Computed values

oxygen vacancy with incorporated sulfur near the interface between amorphous HfO2 and the amorphous In2O3 beneath it, 1.0 Å into the amorphous HfO2 from interface 1; r2SCAN meta-GGA (remark: one site in one model; one charge is only metastable; the same calculation in HSE06 missed its lab check); Fermi level above the amorphous In2O3 VBM at which charge states +2 and +1 have equal formation energy: 1.95 eV; Fermi level above the amorphous In2O3 VBM at which charge states +2 and 0 have equal formation energy: 1.20 eV
bare (0001) surface of α-Al2O3, ordered monolayer of the thiol C6H6S (R-SH → RS* + H*, R = phenyl, H* on a surface anion), 3.41 molecules per nm², 2 per cell; rev-vdW-DF2 (remark: this kind of calculation missed its lab check; such tilts were far too large); mean polar angle of the tail axes w.r.t. the surface normal: 62.5 degrees
the reaction cyclo[C(CHC)CHCCHCHCH]* → cyclo[C(CHC)CCCHCHCH]* + H* on Ru(0001); rev-vdW-DF2 (remark: not checked against measurements); ΔE_rxn (species adsorbed separately): 0.22 eV
amorphous multicomponent oxide with In, Ga and Zn cations in a mole ratio of 1:1:4, In atom (bonded to 5 O; to 6 O without the defect; 2.55 Å from the defect) at an O vacancy holding two H (charge 0; as two H on metals; the missing O was bonded to 1 In and 3 Zn; nearest metals Zn at 1.9 Å, Zn at 2.1 Å, Zn at 2.3 Å, In at 2.6 Å and Zn at 3.1 Å); LAK on r2SCAN geometries (remark: such values missed their lab check, which had only other elements; a learned potential made the glass); ¹¹⁵In quadrupole coupling C_Q (eQV_zz/h): 137 MHz
Mn substituting for Ni at the Σ5 (310)[001] symmetric tilt grain boundary in NiAl with the CsCl structure, one solute atom per 0.78 nm²; RPBE (remark: not checked against measurements); Rice-Wang change in work of separation per solute atom, solute at its most stable site on either fracture surface (negative if embrittling): -0.30 eV
Si(100)-(2×1), with one H on each dimer atom, reaction Si-H* + AsH3 → Si-AsH2* + H2, 1.18 nm² cell; rev-vdW-DF2//r2SCAN+rVV10 (remark: r2SCAN+rVV10 missed its lab check on barriers); activation barrier from the adsorbed state: 1.90 eV; saddle-point energy relative to the isolated reactants: 1.70 eV
bare Ir(111), surface Ir atom (bonded to 9 Ir, and to C of the adsorbate; 0.2 Å above the adsorbate-free surface's top heavy atom) beside intact adsorbed Mo(CO)6, coverage 0.98 per nm²; RPBE ΔSCF on r2SCAN+rVV10 geometries (remark: its lab check passed, but had no case like this; at best metastable, as a reacted form is lower); Ir 4f7/2 core-level binding energy (CLBE, Fermi-level reference, aligned to one measured peak): 60.75 eV; iridium 4f7/2 core-electron binding energy shift (ΔCEBE) from the same level in the substrate: -0.06 eV
Cl on O's site in amorphous InGaZnO4, at an O site originally bonded to Ga at 1.90 Å, Zn at 2.13 Å, In at 2.18 Å, In at 2.25 Å, Fermi level at the conduction band minimum, against ½Cl2 and ½O2; HISS (remark: a learned potential made the glass; not checked against measurements; one site in one model; the ion has left its site, so it's more like an interstitial near a neutral vacancy; includes a lasting rearrangement of the glass); formation energy of the defect in the -1 charge state: 2.91 eV
gas-phase dissociative ionization e⁻ + ZnMe(CH2tBu) → Zn(CH2tBu)⁺ + CH3 + 2 e⁻; ωB97M-V//ωB97X-D3(BJ) (remark: not checked against measurements); thermochemical reaction threshold ΔE(0 K): 9.88 eV
CH3CH(a) → CH2CH(a) + H(a) on the Si-terminated (110) face of Mo3Si; r2SCAN+rVV10//rev-vdW-DF2 (remark: the same calculation in rev-vdW-DF2 missed its lab check); forward barrier Ea,fwd, referenced to the adsorbed reactant: 0.56 eV
PtPb3Bi [P42/mnm], r2SCAN structure; HSE06 hybrid DFT (remark: without dispersion, so weakly bound layers or chains may lie too far apart); ⟨vF⟩: 7.44 ×10⁵ m/s
amorphous multicomponent oxide with In, Ga and Zn cations in a mole ratio of 2:3:1, O atom (neighbours Ga at 1.85 Å (which has 4 O), In at 2.09 Å (5 O), In at 2.17 Å (5 O); 2.74 Å from the defect) at an O vacancy holding one H (charge -1; as H on metal; the missing O was bonded to 2 In, 1 Ga and 1 Zn; nearest metals In at 1.5 Å, In at 1.8 Å, In at 2.6 Å, In at 2.8 Å and Ga at 3.4 Å); LAK ΔSCF on r2SCAN geometries (remark: not checked against measurements; a learned potential made the glass; metals trap two of the electrons, and in HSE06 such forms are almost never as stable as charge +1; without the cell's charged background, about 0.2 eV higher per unit of positive charge); ΔBE(O 1s) relative to the O mean in the defect-free film: 0.35 eV
HfZrO4 [Pc], vacancy of Zr, net spin 0 μB at charge -2 and 1 μB at charge -3, in a metastable form at charge -2; HISS (remark: a lower electronic state was found; one charge is never the lowest (negative U); one vibration describes it poorly; from an extrapolated curve; such values missed their lab check); electron–phonon coupling strength (Huang–Rhys factor) in charge state -3, from the geometry of charge state -2: 170
free pair of neutral selenium and krypton atoms, lowest electronic state found, spin-unrestricted; scalar-relativistic r2SCAN; ⟨S²⟩ at 1.3 Å: 0.00; ⟨S²⟩ at 1.4 Å: 0.00; ⟨S²⟩ at 1.5 Å: 0.00; ⟨S²⟩ at 1.6 Å: 0.00; ⟨S²⟩ at 1.8 Å: 0.00; ⟨S²⟩ at 2 Å: 0.00
perovskite-type BaSnO3, (001) film at +3% biaxial strain, space group Fmmm, pseudocubic axes a ≤ b; PBEsol on r2SCAN+rVV10 geometries (remark: not checked against measurements; its symmetry isn't settled); mean Z*aa(Ba): 2.74 e; average Born effective charge of Ba along the b axis: 2.75 e; average c-axis Born charge of barium: 2.76 e; mean Z*aa(Sn): 4.53 e; average Born effective charge of Sn along the b axis: 4.53 e; average c-axis Born charge of tin: 4.41 e
m-hafnia, silicon-for-hafnium substitution (Si_Hf), charge 0, atom: O with 1 Si at 1.64 Å and 2 Hf at 2.07 to 2.17 Å, 1.6 Å from the defect; HSE06 ΔSCF on r2SCAN geometries (remark: such values missed their lab check); ΔEB(O 1s) relative to the same site in the perfect lattice: 1.07 eV; O 1s XPS chemical shift vs. the mean of all oxygen sites in the defect-free crystal: 0.81 eV
Cu(100) with 8.9 F per nm² on its terrace, etch step *CuF + *F → CuF2(g) (the Cu is an adatom, and takes F from the terrace), 1.01 nm² cell; rev-vdW-DF2//r2SCAN+rVV10 (remark: not checked against measurements; the open-shell product is less sure); overall reaction energy to the desorbed products: 1.90 eV; product desorption energy: 2.56 eV
HN(CH3)2 adsorbed on Si-terminated tetragonal MoSi2(112) precovered with 2.4 N(CH3)2 per nm², 1.24 nm² cell; optB88-vdW//rev-vdW-DF2 (remark: the same calculation in rev-vdW-DF2 missed its lab check on clean surfaces); energy of adsorption (negative = exothermic): -1.36 eV; weakening of adsorption relative to the clean surface (positive if weaker): 0.06 eV
amorphous SiO2 surface bearing 4.1 OH groups per nm², reaction [C4H12NSi]* + Ru(chd)(CO)3 → [C4H12NSi]Ru(chd)(CO)2* + CO (Ru(chd)(CO)3 = tricarbonyl(1,3-cyclohexadiene)ruthenium) at a full inhibitor layer of bis(dimethylamino)dimethylsilane (bound by SiMe2(NMe2)2 + H* → SiC4H12N* + C2H7N; 2.1 per nm²), 1.45 nm² cell; r2SCAN+rVV10 (remark: not checked against measurements; one patch of a glass that a learned potential made; the slab has a lower form); reaction energy with the products still adsorbed, referenced to the separated reactants: 0.73 eV
Si dangling bond with two Si and one O back bonds near the interface of Si(001) with an Al2O3/SiO2 stack, 0.6 Å into the Si from interface 1, the upper (001) face of Si against SiO2; r2SCAN meta-GGA (remark: one site in one model; one charge is only metastable; the same calculation in HSE06 failed its lab check); (+1/0) charge transition level above the Si VBM: -0.08 eV; (0/-1) charge transition level above the Si VBM: 0.87 eV
an adlayer of CH3O on Al/Rh-terminated RhAl(110), 1.01 nm² cell; rev-vdW-DF2 (remark: not checked against measurements); average formation energy per adsorbate at a coverage of 1.0 nm⁻², relative to gas-phase CH4, H2O and H2: 0.26 eV; average formation energy per adsorbate at a coverage of 2.0 nm⁻², relative to gas-phase CH4, H2O and H2: 0.24 eV; average formation energy per adsorbate at a coverage of 4.0 nm⁻², relative to gas-phase CH4, H2O and H2: 0.24 eV; average formation energy per adsorbate at a coverage of 5.9 nm⁻², relative to gas-phase CH4, H2O and H2: 0.30 eV; average formation energy per adsorbate at a coverage of 6.9 nm⁻², relative to gas-phase CH4, H2O and H2: 0.34 eV
rock-salt TiC [Fm-3m], interstitial H, in the lowest form on its migration path; GGA-PBEsol (remark: a doubtful electronic state; not checked against measurements); relaxation volume ΔV_rel: 2.5 Å³
bixbyite indium(III) oxide, fluorine–carbon complex (F_O–C_O), charge +1; r2SCAN meta-GGA; Bader charge of one In atom 3.4 Å from the defect center: 1.95 e; Bader charge of one O atom 3.5 Å from the defect center: -1.28 e; net Bader charge of one indium atom located 3.6 Å from the center of the defect, for the lower-valued of 2 kinds of site there: 1.72 e; q_Bader(In) for one atom 3.6 Å from the defect center (higher of 2 distinct values at this distance): 1.87 e; Bader charge of one In atom 3.7 Å from the defect center: 1.93 e; Bader charge of one O atom 3.9 Å from the defect center: -1.28 e
AlN (wurtzite), Sc content 41.7% of all cation sites, Sc in alternate (0001) layers only, stress-free, Al28Sc20N48 cell; r2SCAN meta-GGA; κ⊥ (static, perpendicular to c, fixed strain): 10.13; ε∥(0) for E ∥ c at fixed strain: 11.86